Q: What does CCSD(T)//ωB97X-D3(BJ) give for the gas-phase dissociative ionization e⁻ + SiH3(CH2SiMe3) → SiH2(CH2SiMe3) + H⁺ + 2 e⁻ (remark: not checked against measurements)?
A: The reaction threshold energy from thermochemistry at 0 K is 17.50 eV.

Q: What does HSE06 on r²SCAN+rVV10 geometries give for tetragonal HfO2 (P42/nmc) with cation sites 3.12% occupied by Sn and O sites 1.56% vacant, uncompensated (0 GPa, Hf31SnO63 quasirandom supercell, single configuration) (remark: not checked against measurements)?
A: The calculated electronic band gap (counting any defect levels) is 4.43 eV.

Q: What does r²SCAN+rVV10 give for the reaction Al-O + NH3 → Al-NH2 + H-O of one molecule with one Al-O bond in Al2O3 glass (at one 1.88 Å bond picked for a low transition state, with the attacked Al bonded to 5 O, and the leaving O to 3 Al at angles of 94° and 131° to the bond, before the molecule comes) (remark: a learned potential made the glass)?
A: The q_Bader(attacked Al) is 2.51 e and the atoms-in-molecules (AIM) net charge of the leaving oxygen is -1.67 e.

Task: estimate the r²SCAN result for interstitial F at the coincidence interface of tetragonal WSi2(110) with Ta-terminated WC-type TaN(0001) (one solute atom per 0.71 nm², matched at 4:9 surface cells, rotated by 0.2°, TaN strained by 3.1% and 2.3%) (remark: this method missed its lab check; an idealized interface, with no sites tried inside the TaN; the host has moments that may be an artifact; the conductor would break within itself first).
Answer: Rice-Wang change in cleavage work per impurity atom (negative when embrittling), impurity left on the TaN side of the cleaved interface -3.67 eV and change in work of separation per unit area, solute on the TaN fracture surface -0.83 J/m^2

Task: estimate the B2GP-PLYP-D3(BJ)//ωB97X-D3(BJ) result for the gas-phase dissociative ionization e⁻ + W(C2Me2)(CO)4 → W(C2Me2)(CO)3 + CO⁺ + 2 e⁻ (C2Me2: 2-butyne) (remark: not checked against measurements).
Answer: reaction threshold energy from thermochemistry at 0 K 16.01 eV

Task: estimate the r²SCAN+rVV10 result for initially bare α-quartz SiO2(0001), closed by siloxane bridges, after replacing 3.5 O per nm² by 2 Cl each (1.44 nm² cell) (remark: a rebuilt layer, which a real surface needn't reach; from a provisional projection).
Answer: average ICOHP of the intact Si–O back bonds before surface modification (lifted surface Si bonded to 1 added Cl) -9.12 eV and mean ICOHP after surface treatment for the intact silicon–oxygen back bonds of a lifted surface Si attached to 1 added Cl -8.78 eV

Task: estimate the r²SCAN result for wz-GaN:Mg,Si with 8.33% Mg and 8.33% Si as percentages of all cation sites (no applied stress, one quasirandom Ga40Mg4Si4N48 supercell, single-domain homogeneous reversal by way of the h-BN-type structure) (remark: the same calculation in r2SCAN+rVV10 missed its lab check; real films switch at far lower fields).
Answer: ideal coercive field from the steepest point of the switching energy profile, forward 41.7 MV/cm and intrinsic coercive field from the maximum slope of the switching path, backward 43.1 MV/cm

Task: estimate the PBEsol + Boltzmann transport with a constant mean free path result for Rh2As (Fm-3m) (r2SCAN structure) (remark: the same calculation in r2SCAN missed its lab check).
Answer: normal Hall coefficient at 295 K (low field, negative for n-type conduction) 2.76 ×10⁻¹⁰ m³/C

Task: estimate the DD-PBE0 result for one N atom replacing one O atom in amorphous In-Ga oxide (In:Ga atomic ratio 1:1) (O site, originally CN = 3 with r(O–Ga) = 1.85, 1.88, 2.04 Å) (remark: a learned potential made the glass; not checked against measurements, and a related check on crystals missed; a single hole may be bound too weakly; one site in one model).
Answer: correlation energy U -0.55 eV

Q: What does optB88-vdW//rev-vdW-DF2 give for Al(acac)I2 fragment (acac = acetylacetonate) on the Al/Sc-terminated Al3Sc(111) surface (acac: acetylacetonate) (remark: the same calculation in rev-vdW-DF2 missed its lab check)?
A: The chemisorption or physisorption energy (negative if bound) is -2.44 eV and the energy of formation from Al(s), CH4(g), H2O(g), HI(g) and H2(g) is -1.43 eV.

Task: estimate the optB88-vdW//rev-vdW-DF2 result for SiBr2N(CH3)2* → SiBrN(CH3)2* + Br* on the Si-terminated tetragonal WSi2(112) surface (remark: the same calculation in rev-vdW-DF2 missed its lab check).
Answer: Ea from the adsorbed reactant 0.13 eV

Q: What does rev-vdW-DF2//PBE0-D3(BJ) give for the gas-phase reaction cyclo[CH(CH3)CH2CH2CH2CH2] → cyclo[C(CH3)CH2CH2CH2CH] + H2 (remark: not checked against measurements)?
A: The reaction enthalpy ΔrH at T = 298 K is 91.0 kJ mol⁻¹.

Task: estimate the B3LYP-D4/C-PCM result for the first transition state in the aqueous cleavage of the Si-O bond of Si-OH at a corner of the cube Si8O12, whose other corners bear H (a cluster model of SiO2) by HF (3 further explicit waters, etchant at 1 mol/L, associative path; at this point: Si-F forms and H transfer).
Answer: internuclear distance of the scissile Si–O bond to the leaving group 1.684 Å, imaginary frequency magnitude 130 1/cm, incipient Si–F bond length 2.239 Å and angle θ between the incipient bond and the bond to the leaving group (LG) 178 °

Task: estimate the r²SCAN result for wurtzite GaN containing 41.7 at.% scandium relative to total cations (uniform switching path through layered-hexagonal, (0001) film, ε_biax = 0%, one quasirandom Ga28Sc20N48 cell) (remark: not checked against measurements).
Answer: ferroelectric switching barrier 266.2 meV per formula unit and energy of the polarization-reversed state with respect to the starting state, for a fixed dopant arrangement -1.4 meV per formula unit

Q: What does PBE0-D3(BJ) give for gaseous Zr(MeCp)Me3?
A: The dipole moment μ is 1.41 D, the E_HOMO is -6.89 eV, the calculated HOMO–LUMO gap is 6.12 eV, the ZPE correction to the electronic energy is 560.7 kJ mol⁻¹, the entropy at 298 K and standard pressure is 509 J/(mol K) and the harmonic wavenumber of the strongest infrared band is 821 1/cm.

Task: estimate the transition-state theory on RPBE//r²SCAN+rVV10 result for the reaction H* + H* → H2(g) (recombinative desorption) at neighbouring atoms of two dimers in one row (Si-H and Si-H) on hydrogen-terminated Si(001)-2×1 surface with one arsenic atom just beneath the reaction site (2.36 nm² surface cell) (remark: r2SCAN+rVV10 missed its lab check on barriers).
Answer: lg(k/s⁻¹) at 400 °C 2.9, lg(k/s⁻¹) at 600 °C 5.3, lg(k/s⁻¹) at 800 °C 6.8 and lg(k/s⁻¹) at 1000 °C 7.9

Q: What does PBE0-D3(BJ)//ωB97X-D3(BJ) give for gaseous La(iPr-fmd)2⁻ (singlet, anion of: bis(N,N'-diisopropylformamidinato)lanthanum)?
A: The E(triplet) − E(singlet) is 0.19 eV.

Q: What does DD-PBE0 on r²SCAN geometries give for Sn interstitial in carbon-doped oxide (SiCOH) with CH3:Si = 2:3 (mean over the most stable site of each cell) (remark: not checked against measurements; the glass is a bond-switching model)?
A: The (+2/+1) double donor level above the valence band is 4.12 eV and the (+1/0) donor level above the valence band is 5.15 eV.

Task: estimate the B2GP-PLYP-D3(BJ)//ωB97X-D3(BJ) result for the gas-phase dissociative electron attachment e⁻ + BMe3 → BMe2 + CH3⁻ (remark: not checked against measurements).
Answer: reaction threshold energy from thermochemistry at 0 K 4.37 eV

Q: What does HSE give for the Ge-vacancy pair (Ge_{Si}–V_{N}) in beta-Si3N4 (#176) (charge -2, spin 1/2, on the N site with 3 Si at a mean 1.74 Å, about Cs symmetry, nucleus: Si with 3 N at 1.75 to 1.80 Å and 1 Ge at 2.43 Å, 2.43 Å from the atom with the most spin, mean of 2 alike) (remark: the isotropic part lacks core polarization)?
A: The eigenvalue of A(²⁹Si) closest to zero is -141 MHz, the ²⁹Si A-tensor principal component of second-largest magnitude is -146 MHz and the ²⁹Si A-tensor eigenvalue of greatest magnitude is -175 MHz.

Q: What does ωB97M-V//ωB97X-D3(BJ) give for gaseous SnCl3I (name: trichloroiodotin) (remark: not checked against measurements; probably a little low, as the bonds to iodine come out too short)?
A: The vertical first electron affinity is 1.42 eV and the anion VDE is 3.55 eV.

Q: What does HSE give for O-deficient site (V_O) with 2 H added, close to the a-Al2O3/a-InGaZnO4 interface (a-InGaZnO4 side of interface 2, d = 6.6 Å) (remark: one site in one model; a lower structure may be missing; includes a wider rearrangement of the stack; not checked against measurements)?
A: The total binding energy with respect to 2 isolated H atoms (positive = stable), with the charge state held at +2 is 5.61 eV.

Task: estimate the LC-ωPBE-D3(BJ)/SMD//B3LYP-D4 result for the aqueous HF/acetic acid etch step that breaks the Si-O bond of the SiO2 model cluster Si(OH)F2-OSiH3 (associative mechanism, 3 additional explicit waters, preformed etchant complex at 1 mol/L) (remark: this method missed its lab check; no saddle was found, so a constrained structure stands in for it; in ωB97M-V/SMD it lies below a neighboring minimum, so is no barrier from that side).
Answer: G(TS3, Si-O breaking) − ΣG(isolated reactants) at 25 °C 25.1 kJ mol⁻¹

Q: What does r²SCAN ΔSCF on r²SCAN+rVV10 geometries give for a C atom (bonded to 2 H, O and C; C-O 1.50 Å, C-C 1.50 Å) of intact adsorbed Si(OEt)4 on bare Si(100) p(2×2) surface with tilted dimers (θ = 0.85 nm⁻²) (remark: not checked against measurements; at best metastable, as a reacted form is lower)?
A: The initial-state part of the C 1s shift (relative to C bonded to 2 H, O and C in gaseous Si(OEt)4) is 1.99 eV.